Computed values

crystal; space group; system; functional; remark; surface formation energy [J m⁻²]
Ca₂RuSi₂ (calcium ruthenium silicide); C2/m; (010) surface, 8.5 Å slab; r2SCAN+rVV10; doubtful: it includes the strain energy of another functional's geometry; 1.44